[DFT (r2SCAN)] Zn₅Cu₄V (space group P4/mmm): V 3d PDOS per atom integrated over occupied states = 4.2, DOS-weighted average of E − EF over occupied V 3d states = -1.49 eV, Cu 3d PDOS per atom integrated over occupied states = 9.8, DOS-weighted average of E − EF over occupied Cu 3d states = -3.36 eV, Zn 3d PDOS per atom integrated over occupied states = 10, DOS-weighted average of E − EF over occupied Zn 3d states = -7.67 eV
[r2SCAN+rVV10] Sc₅LaSb₆ (space group C2/m): La 5d PDOS per atom integrated over occupied states = 2.2, La 4f PDOS per atom integrated over occupied states = 0.2, DOS-weighted average of E − EF over occupied La 4f states = -1.58 eV, Sc 3d PDOS per atom integrated over occupied states = 1.8, DOS-weighted average of E − EF over occupied Sc 3d states = -2.04 eV, Sb 5s PDOS per atom integrated over occupied states = 1.6
[r2SCAN+U] MnBi₂₅O₄₀ (space group C2): Bi 6s PDOS per atom integrated over occupied states = 1.7, band center ε_6s − E_VBM of occupied Bi states = -8.59 eV, Bi 6p PDOS per atom integrated over occupied states = 1.4, band center ε_6p − E_VBM of occupied Bi states = -3.77 eV, Mn 3d PDOS per atom integrated over occupied states = 4.8, band center ε_3d − E_VBM of occupied Mn states = -4.34 eV
[DFT (r2SCAN)] Fe₁₁Si₅ (space group Pm-3m): Fe 3d PDOS per atom integrated over occupied states = 7.0, DOS-weighted average of E − EF over occupied Fe 3d states = -2.27 eV, Si 3p PDOS per atom integrated over occupied states = 3.0, DOS-weighted average of E − EF over occupied Si 3p states = -4.97 eV
[DFT (r2SCAN)] Pt₂RhRu (space group R3m): Ru 4d PDOS per atom integrated over occupied states = 7.1, DOS-weighted average of E − EF over occupied Ru 4d states = -3.19 eV, Rh 4d PDOS per atom integrated over occupied states = 8.1, DOS-weighted average of E − EF over occupied Rh 4d states = -3.22 eV, Pt 5d PDOS per atom integrated over occupied states = 8.9, DOS-weighted average of E − EF over occupied Pt 5d states = -3.72 eV
[DFT (r2SCAN)] Y4TiSi2O9F6 (space group Cmcm): Y 4d PDOS per atom integrated over occupied states = 1.0, band center ε_4d − E_VBM of occupied Y states = -3.50 eV, Ti 3d PDOS per atom integrated over occupied states = 1.9, band center ε_3d − E_VBM of occupied Ti states = -3.39 eV, Si 3p PDOS per atom integrated over occupied states = 0.9, band center ε_3p − E_VBM of occupied Si states = -3.83 eV
[DFT (r2SCAN)] LaYRh4 (space group F-43m): Rh 4d PDOS per atom integrated over occupied states = 8.3, DOS-weighted average of E − EF over occupied Rh 4d states = -2.42 eV
[DFT (r2SCAN)] Al₂Rh₂Ca (space group P4/nmm): Rh 4d PDOS per atom integrated over occupied states = 8.7, DOS-weighted average of E − EF over occupied Rh 4d states = -2.52 eV, Al 3p PDOS per atom integrated over occupied states = 2.1, DOS-weighted average of E − EF over occupied Al 3p states = -3.00 eV
[r2SCAN+rVV10] Ag2ZrTe3 (space group P21/m): Te 5p PDOS per atom integrated over occupied states = 4.5, band center ε_5p − E_VBM of occupied Te states = -2.79 eV
[r2SCAN+U] NiMn₃Cm₄O₁₂ (space group P-1): Ni 3d PDOS per atom integrated over occupied states = 8.2, band center ε_3d − E_VBM of occupied Ni states = -4.07 eV, Mn 3d PDOS per atom integrated over occupied states = 4.9, band center ε_3d − E_VBM of occupied Mn states = -4.51 eV, per-atom curium 6d orbital population (occupied states) = 1.2, centroid of the occupied Cm 6d PDOS (VBM set to zero) = -4.39 eV
[DFT (r2SCAN)] EuNaP₂O₇ (space group P2₁/c): Eu 5d PDOS per atom integrated over occupied states = 1.1, band center ε_5d − E_VBM of occupied Eu states = -3.51 eV, Eu 4f PDOS per atom integrated over occupied states = 6.2, band center ε_4f − E_VBM of occupied Eu states = -0.96 eV, P 3p PDOS per atom integrated over occupied states = 1.1, band center ε_3p − E_VBM of occupied P states = -5.14 eV
[r2SCAN+rVV10] LiKSeCl₆ (space group P312): K 3p PDOS per atom integrated over occupied states = 6.0, band center ε_3p − E_VBM of occupied K states = -11.28 eV, Se 4p PDOS per atom integrated over occupied states = 2.9, Cl 3p PDOS per atom integrated over occupied states = 5.4, band center ε_3p − E_VBM of occupied Cl states = -1.31 eV